Computed values

cubic KCaZrTaO6 (F-43m, cubic), under 2 GPa pressure
functional: HSE06@PBE
computed bandgap: 4.63 eV